Hg2TaBr6 (space group P-1); HSE06 hybrid DFT; calculated band gap 1.76 eV